HZO [Pc, monoclinic], lanthanum dopant on a hafnium site next to an yttrium dopant on a zirconium site (LaHf–YZr), polar orthorhombic phase, Hf and Zr in alternate (001) planes, charge -1, spin 1/2, about C1 symmetry, nucleus: O with 2 Hf at 2.05 to 2.12 Å and 1 Zr at 2.17 Å, 2.71 Å from the atom with the most spin / DD-PBE0 on HSE06 geometries (remark: this charge is never the stable one; the defect's images may have set the spin's place) / isotropic ¹⁷O hyperfine coupling a -4.98 MHz / axial ¹⁷O hyperfine coupling b (A∥ = a + 2b) -6.21 MHz / quadrupole coupling eQVzz/h of ¹⁷O 1.03 MHz / net spin on the atom (in its Voronoi cell) 0.035 electrons
the reaction Hf(cyclo[C(CH2)CHCHCHCH])* → Hf* + cyclo[C(CH2)CHCHCHCH]* on Hf/N-terminated HfN(100) / rev-vdW-DF2 (remark: DFT didn't follow the whole path) / Hf-C distance in the transition state (breaking bond) 3.29 Å / magnitude of the transition state's imaginary frequency (rigid slab) 29 cm-1 / net Bader charge on the adsorbate in the transition state -0.89 e / zero-point correction to the forward barrier -0.08 eV
o-hafnia [Pca2₁, orthorhombic], silicon dopant on a hafnium site next to a tantalum dopant on a hafnium site (SiHf–TaHf), charge -2, spin 1/2, about C1 symmetry, nucleus: Hf with 7 O at 2.03 to 2.25 Å, 3.48 Å from the atom with the most spin / PBEsol on HSE06 geometries (remark: hardly checked against measurements for such a metal; the electron may be partly the host's own; the isotropic part lacks core polarization) / isotropic ¹⁷⁷Hf hyperfine coupling a 11.0 MHz / axial ¹⁷⁷Hf hyperfine coupling b (A∥ = a + 2b) 0.34 MHz
the reaction N2O* → NO* + N* on Ir(111) precovered with 1.9 (Cp) per nm², 1.61 nm² cell / rev-vdW-DF2 (remark: not checked against measurements; the layer rearranges into a lower form than its reference; the layer has a lower arrangement that the search missed) / reaction energy (each species adsorbed separately) -1.07 eV
aluminum nitride, hafnium dopant on an aluminum site next to an aluminum monovacancy (HfAl–VAl), charge 0, spin 1, about Cs symmetry, nucleus: N with 3 Al at 1.87 to 1.89 Å, with the most spin, mean of 2 alike / PBEsol on HSE06 geometries / isotropic ¹⁴N hyperfine coupling a 10.5 MHz / axial ¹⁴N hyperfine coupling b (A∥ = a + 2b) 16.1 MHz / quadrupole coupling eQVzz/h of ¹⁴N 4.67 MHz / net spin on the atom (in its Voronoi cell) 0.718 electrons
low-cristobalite SiO₂(101) (NH₂ coverage: 4.9 nm⁻²), band of the Si-N stretch of NH2 bonded to Si (mixed with the motion of the slab's own bonds; 7 modes per cell) at the reacting site before the step N-H* + HfCl4 → N-HfCl3* + HCl, A_cell = 1.6 nm² / GGA-PBEsol (remark: not checked against measurements; one of several forms of this termination; rough, from few k-points) / infrared intensity (per cell, summed over both in-plane directions) 170 km/mol
amorphous indium gallium zinc oxide with an atomic ratio of In:Ga:Zn = 1:1:4, O atom (bonded to 2 In and 2 Zn at 1.96 to 2.19 Å), pristine, quenched model 5 / r²SCAN (remark: such values missed their lab check; a learned potential made the glass) / quadrupole coupling C_Q of ¹⁷O -1.78 MHz / field-gradient asymmetry η 0.28
tetragonal perovskite BTO, iridium dopant on a barium site (IrBa) / r2SCAN with HSE06 band edges (remark: the perfect host is probably unstable at 0 K; spin-orbit coupling matters here, and is left out; less sure for a partly filled d or f shell; an unsure finite-size correction; a charge may not be stable; the host's gap is unsure) / transition level above valence band (+5/+4) 0.73 eV / transition level below conduction band (+5/+4) 2.57 eV